When an ordered monolayer of the phosphonic acid C6H2F5O3P (R-PO(OH)2 → RPO3H* + ½ H2, R = pentafluorophenyl) on bare (111)-oriented gold surface (2.75 molecules/nm², 1 per cell) is calculated with optB88-vdW on rev-vdW-DF2 geometries (remark: this kind of calculation missed its lab check; such changes were mostly too negative; noisy by about 0.05 eV; without the herringbone reconstruction), the change in work function on coating is 0.63 eV.

When the removal of one surface atom as GeI4(g) on Ge(100) slab with I surface coverage of 6.3 atoms per square nanometre, built from the bare p(2×2) surface with buckled dimers (in-plane supercell area: 1.28 nm2) is calculated with rev-vdW-DF2//r2SCAN+rVV10 (remark: not checked against measurements; an upper bound), the removal energy (at the easiest site found, with any ligands taken from the surface) is 3.81 eV.

When the etch step H(g) → H (on the site's neighbour Si), with the surface's Si-Si parted (the first reaction of H• near the Si-Si back bond of (*Ge)(*GeF)(*Si)SiF) on F-covered Si0.5Ge0.5(100) surface (2×1, 1 F on each dimer atom) (near the site: one Si that starts bonded to Si at 2.35, Si at 2.36, Si at 2.37 and Ge at 2.40 Å, 1.22 nm² cell) is calculated with r2SCAN+rVV10 (remark: one random arrangement of the alloy), the length of the new Si-H bond in the product is 1.51 Å.

When a Zn atom (neighbours O at 1.89, 1.89 and 2.12 Å; H at 1.65 Å; nearest metal Ga at 2.89 Å; 1.65 Å from the defect) at an O vacancy holding one H (charge 0; as H on metal; the missing O was bonded to 2 Ga and 1 Zn; nearest metals Ga at 1.7 Å, Ga at 1.8 Å, Zn at 2.0 Å, Zn at 3.8 Å and In at 3.8 Å) in non-crystalline InGaZnO4 is calculated with LAK on r2SCAN geometries (remark: a learned potential made the glass; it may ionize in a larger cell; this form is never the stable one in HSE06), the net s spin on the atom (in its PAW sphere) is 0.008 electrons, the net p spin on the atom (in its PAW sphere) is 0.014 electrons and the net d spin on the atom (in its PAW sphere) is 0.012 electrons.

When a Zn atom (bonded to 4 O at 1.89 to 2.06 Å) in a-InZnO (In:Zn = 1:5) (defect-free quenched configuration #4) is calculated with LAK on r2SCAN geometries (remark: such values missed their lab check; a learned potential made the glass), the quadrupole coupling C_Q of ⁶⁷Zn is 31.9 MHz.

When the gas-phase reaction MoH2Cp2 + SiCl(OSiH3)3 → MoH2CpCl + Si(OSiH3)3(cyclo[CHCHCHCHCH]) (second reactant: a molecular model of a chloride; surface modeled: silica) is calculated with ωB97X-D3(BJ), the reaction entropy at 298 K and 1 bar is 16.8 J/(mol K).

We ran r2SCAN ΔSCF on r2SCAN+rVV10 geometries on a C atom (bonded to 3 H and B; one of 3 alike) of intact adsorbed BMe3 on amorphous HfO2 with 6.7 OH per nm² (coverage 0.84 per nm²) (remark: its lab check passed, but had no case like this; one small patch, and a learned potential made the glass) and found that its core-level C 1s binding energy (from the vacuum level of the adsorbate-free surface, calibrated to one measured line) is 287.46 eV.

We ran DD-RSH-CAM on a Cr atom occupying a C lattice site (CrC) in silicon carbodiimide nitride (Si2CN4) [Aea2, no. 41] (remark: less sure for a partly filled d or f shell; this method missed its lab check) and found that its transition level above valence band (-1/-2) is 5.97 eV and its transition level below conduction band (-1/-2) is 1.48 eV.

We ran B2GP-PLYP-D3(BJ)//ωB97X-D3(BJ) on the gas-phase dissociative ionization e⁻ + Nb(NMe2)5 → Nb(NMe2)4 + NMe2⁺ (rearranged) + 2 e⁻ (remark: not checked against measurements) and found that its thermochemical threshold energy at 0 K is 8.08 eV.

We ran PBEsol (partly with r2SCAN force constants) + T-matrix and Boltzmann transport on oxygen vacancies in baddeleyite (zirconium(IV) oxide) (fourfold-coordinated O site, neutral, defect concentration 1×10²⁰ cm⁻³) (remark: the same calculation in r2SCAN missed its lab check; the host's anharmonic force constants fit less well than usual; a lower structure may have been missed; this charge state may not be the stable one) and found that its mean phonon-defect scattering rate (1.5 THz) is 0.64 ns⁻¹, its mean phonon-defect scattering rate (2 THz) is 2.0 ns⁻¹, its mean phonon-defect scattering rate (3 THz) is 12 ns⁻¹, its mean phonon-defect scattering rate (4 THz) is 25 ns⁻¹, its mean phonon-defect scattering rate (6 THz) is 29 ns⁻¹ and its mean phonon-defect scattering rate (8 THz) is 28 ns⁻¹.

We ran LAK on r2SCAN geometries on an O atom (bonded to 1 In and 3 Zn; 3.17 Å from the defect) at an O vacancy (charge +2; the missing O was bonded to 1 In and 2 Zn; nearest metals Zn at 2.0 Å, Zn at 2.1 Å, In at 2.2 Å, Zn at 3.4 Å and Zn at 3.6 Å) in a-InZnO (In:Zn = 1:1) (remark: such values missed their lab check; a learned potential made the glass) and found that its quadrupole coupling C_Q of ¹⁷O is -1.23 MHz.

We ran r2SCAN on r2SCAN+rVV10 geometries on a C atom (in C12H27HfO3; bonded to 3 H and C; one of 9 alike) of reacted Hf(OtBu)4 (split into C12H27HfO3 (on O) and C4H9O (on Mo)) on p(2×1)-O/Mo(110) (0.5 ML, threefold hollow) (adsorbate coverage of 0.55 per nm²) (remark: other products may be lower) and found that its Bader charge of C (ground state) is 0.06 e, its Bader charge of C (with the core hole, counting its charge) is -1.10 e, its adsorbate's gain of Bader electrons with the core hole (which overstates the charge transfer) is 0.28 and its range of the initial-state C 1s shifts over the like atoms (highest less lowest) is 0.55 eV.

We ran r2SCAN with half a core hole on an O atom (neighbours Ga at 1.84 Å (which has 4 O), Ga at 1.99 Å (4 O), Ga at 2.03 Å (5 O)) in amorphous Ga2O3 (defect-free, quenched sample 5, 1 eV broadening, energy scale calibrated to ZnO's measured peak) (remark: such values missed their lab check; a learned potential made the glass) and found that its onset of the O K-edge absorption (where the cross-section reaches 0.25 Mb) is 532.30 eV, its centroid of the O K-edge absorption (over 528 to 548 eV) is 538.93 eV, its peak energy of the O K-edge absorption (1st of 2 peaks) is 534.0 eV and its peak energy of the O K-edge absorption (2nd of 2 peaks) is 539.4 eV.

When interstitial H in a non-crystalline In-Hf-Zn mixed oxide (In:Hf:Zn = 3:1:2 by moles of metal) (model 6 (145 atoms/cell)) is calculated with DD-PBE0 + transition-state theory with r2SCAN prefactors (remark: a learned potential made the glass; the activation energy is too high, to judge by measurements on In-Ga-Zn oxides; corrected for the glass's own relaxation), the activation energy of the defect's diffusivity (charge +1, 100 to 400 °C) is 1.67 eV and the log10 of the diffusivity's Arrhenius prefactor in cm²/s (charge +1, 100 to 400 °C) is -0.9.

We ran r2SCAN molecular dynamics on the recoil ejection of O from the surface of (0001) surface of ruthenium, initially bare, with 1.3 oxygen atoms added per square nanometer (topmost O, bonded to 3 Ru atoms of the slab, initial velocity along the outward normal, 0.76 nm² supercell, T = 0 K) (remark: this method missed its lab check on differences between elements' cohesive energies; from the kinematics of one elastic head-on hit from behind, so not a sputtering threshold) and found that its minimum He ion energy to give the threshold recoil is 9.94 eV, its minimum Ne ion energy to give the threshold recoil is 6.45 eV, its minimum Ar ion energy to give the threshold recoil is 7.79 eV, its minimum Kr ion energy to give the threshold recoil is 11.8 eV, its minimum Xe ion energy to give the threshold recoil is 16.4 eV and its minimum electron energy to give the threshold recoil is 44.5 keV.

When a Ga atom (bonded to 1 H at 1.84 Å and 4 N at 1.98 to 2.04 Å; bonded to the added H; 4.2 Å into the Al0.25Ga0.75N from the interface at the Ga face (0001) of GaN) at interstitial H (charge -1; 4.8 Å into the Al0.25Ga0.75N from the interface at the Ga face (0001) of GaN) in a stack of epitaxial Al0.25Ga0.75N on GaN(0001) with no misfit strain relaxation is calculated with r2SCAN ΔSCF on HSE06 geometries (remark: atoms' shifts narrowly missed their lab check; one small model of the interface; the alloy is an ordered stand-in; includes this model's interface dipole), the core-level Ga 2p binding-energy shift (relative to the mean line inside the GaN without the defect) is -0.58 eV.

We ran rev-vdW-DF2//r2SCAN+rVV10 on the reaction O-H* + V(NEtMe)4 → O-V(NEtMe)3* + HNEtMe (first ligand exchange) on α-cristobalite SiO2(101) with 4.9 single silanols per nm² (1.63 nm² cell) (remark: not checked against measurements) and found that its adsorption energy before reaction (negative if bound) is -0.93 eV and its reaction energy (from the separated reactants to the separated products, at the best site found) is -1.31 eV.

When a Ga atom (neighbours O at 1.83, 1.85 and 1.90 Å; H at 1.57 Å; nearest metal Ga at 3.04 Å; 1.57 Å from the defect) at an O vacancy holding one H (charge -1; as H on metal; the missing O was bonded to 2 In and 2 Ga; nearest metals In at 1.9 Å, Ga at 1.9 Å, Ga at 2.1 Å, In at 2.6 Å and Ga at 3.5 Å) in a-InGaO (In:Ga = 2:1) is calculated with DFT (r2SCAN) (remark: such values missed their lab check; a learned potential made the glass; metals trap two of the electrons, and in HSE06 such forms are almost never as stable as charge +1; the sign means little, as η is near 1), the quadrupole coupling C_Q of ⁷¹Ga is 11.3 MHz and the field-gradient asymmetry η is 0.98.

When Ni(cyclo[CCHCHCHCH])* dissociation on Al-terminated NiAl(100) (forming Ni* + cyclo[CCHCHCHCH]*) is calculated with harmonic transition-state theory on RPBE//rev-vdW-DF2 (remark: the saddle has no imaginary mode on a rigid slab), the log10 of the forward rate constant in s⁻¹ (200 °C) is 9.5, the log10 of the forward rate constant in s⁻¹ (300 °C) is 10.2, the log10 of the forward rate constant in s⁻¹ (400 °C) is 10.7 and the log10 of the backward rate constant in s⁻¹ (300 °C, per site at unit coverages) is 9.4.

When the reaction Ir(Me-amd)(CO)2* → Ir(Me-amd)(CO)* + CO* on Ir(111) precovered with 7.4 Si per nm² (1.61 nm² cell, Me-amd: N,N'-dimethylacetamidinate) is calculated with RPBE//rev-vdW-DF2 (remark: the barrier may be far too high, as the path may not begin at the reactant's lowest pose; it binds differently on the clean surface), the energy of the transition state less that on the clean surface, both relative to the gas is 0.90 eV.

We ran DFT (r2SCAN) on an O atom (bonded to 2 In, 1 Ga and 1 Zn; 2.88 Å from the defect) at an O vacancy holding one H (charge -1; as H on metal; the missing O was bonded to 2 In and 2 Zn; nearest metals In at 2.0 Å, Zn at 2.0 Å, In at 2.1 Å, Zn at 2.3 Å and Ga at 3.4 Å) in amorphous In-Ga-Zn oxide (In:Ga:Zn = 2:1:2) (remark: not checked against measurements; a learned potential made the glass; it may ionize in a larger cell; metals trap two of the electrons, and in HSE06 such forms are almost never as stable as charge +1; without the cell's charged background, about 0.2 eV higher per unit of positive charge; with the core hole its sign may differ) and found that its initial-state O 1s binding-energy shift (relative to its element's mean in the defect-free film) is -0.06 eV and its initial-state O 1s binding-energy shift (relative to the same atom without the defect) is -0.12 eV.

When the band of the C-H stretch of CH3 bonded to N (the lower in wavenumber of 2 such; one mode per cell) at the reacting site after the step SiMe3(NMe2) → SiMe3* + NMe2* on Si3N4(0001) (β phase, clean surface) (slab model with a cell area of 1.5 nm²) is calculated with DFT (PBEsol) (remark: the product may have lower forms), the mean length of the stretching bonds is 1.112 Å.

When gaseous TePh2⁺ (doublet, cation of: diphenyltellurium) is calculated with ωB97X-D3(BJ), the Hirshfeld charge on the Te atom is 0.57 e, the Hirshfeld charge on each phenyl ligand is 0.21 e, the Hirshfeld spin population on the Te atom is 0.69 and the Hirshfeld spin population on each phenyl ligand is 0.15.

We ran RPBE//rev-vdW-DF2 on CN_ad → Cad + N_ad on the (100) surface of Rh and found that its activation barrier from the adsorbed reactant is 1.72 eV.

When a Mg atom occupying a Zn lattice site paired with a Cu atom occupying a Zn lattice site (MgZn–CuZn) in zincite (zinc monoxide) (charge +1, spin 1, about C1 symmetry, nucleus: Zn with 4 O at 1.95 to 2.04 Å, 3.31 Å from the atom with the most spin) is calculated with PBEsol on HSE06 geometries, the quadrupole coupling eQVzz/h of ⁶⁷Zn is 10.0 MHz and the net spin on the atom (in its Voronoi cell) is 0.008 electrons.

We ran r2SCAN on r2SCAN+rVV10 geometries on the reaction Si-C + H2S → Si-SH + H-C of one molecule with one Si-C bond in amorphous Si-O-C network in which 9% of the atoms are C and none are H (model stoichiometry Si42C10O64) (one typical bond, r(Si–C) = 1.88 Å, CN(attacked Si) = 2 O + 2 C, CN(leaving C) = 4 Si, θ at C = 87°, 109°, 139° relative to the bond) (remark: barely checked against measurements; the glass is a bond-switching model; probably about 0.2 eV too low, to judge by coupled cluster on molecules) and found that its transition-state energy (relative to the free gas and the empty glass) is 2.18 eV and its activation barrier (from the molecule's lowest state beside the bond) is 2.34 eV.

When a surface Ta atom (bonded to H and 3 N, and to O and C of the adsorbate; level with the adsorbate-free surface's top heavy atom) beside reacted acetic acid (split into C2H3O (on Ta), O (on Ta) and H (on Ta)) on bare θ-TaN(0001), ending in Ta (adsorbate coverage of 1.12 per nm²) is calculated with PBEsol ΔSCF on r2SCAN+rVV10 geometries (remark: its lab check passed, but had no case like this; the surface is metastable, as it has a lower form; other products may be lower), the core-level Ta 4f7/2 binding-energy shift (relative to the substrate's own line) is -0.34 eV.

When an O atom (bonded to 1 In and 2 Ga; 2.97 Å from the defect) at an O vacancy (charge 0; the missing O was bonded to 1 In and 2 Ga; nearest metals Ga at 1.5 Å, Ga at 1.7 Å, In at 2.2 Å, Ga at 3.5 Å and Ga at 3.6 Å) in a-InGaO (In:Ga = 1:5) is calculated with DFT (r2SCAN) (remark: such values missed their lab check; a learned potential made the glass), the quadrupole coupling C_Q of ¹⁷O is 4.97 MHz and the field-gradient asymmetry η is 0.59.

When B interstitial at a prismatic ⟨a⟩ edge dislocation in titanium (Ti) [P6_3/mmc, no. 194] (1/3⟨11-20⟩(1-100) slip system, line direction ξ = [0001], 1 defect per 9.2 Å of line length) is calculated with RPBE on PBEsol geometries (remark: the same calculation in r2SCAN missed its lab check in other metals), the binding energy to the dislocation (positive if they attract) is 0.18 eV.

We ran HSE06 on r2SCAN geometries on bulk ZnTe (F-43m) in which I substitutes for 6.25% of the Te (N_I = 1.1×10²¹ cm⁻³) (ordered neutral dopants, r2SCAN+rVV10 lattice parameters of the pristine host, spin-orbit coupling neglected) (remark: not checked against measurements) and found that its dopant scattering potential for electrons (rms matrix element times cell volume, between states 1.03 Å⁻¹ apart and 0.39 eV from the band edge) is 32 eV Å³.

We ran rev-vdW-DF2 on an ordered monolayer of the carboxylic acid C19H38O2 (R-COOH → RCOO* + H*, R = octadecyl, H* on a surface anion) on clean rutile SnO2 (110) surface (remark: not checked against measurements; sensitive to the slab's thickness; a small difference, which magnifies errors) and found that its reaction energy per added molecule (on going from 2.33 to 3.11 per nm², negative if favourable) is -3.4 eV.

We ran r2SCAN ΔSCF on r2SCAN+rVV10 geometries on a C atom (bonded to 3 H and N; one of 8 alike) of intact adsorbed Ti(NMe2)4 on dimerized Si(100) (2×1) with a monolayer of F, one on each dimer atom (adsorbate coverage of 0.85 per nm²) (remark: its lab check passed, but had no case like this; partly dissociated, with a bond stretched by over 18%; at best metastable, as a reacted form is lower) and found that its core-level C 1s binding energy (from the vacuum level of the adsorbate-free surface, calibrated to one measured line) is 291.79 eV.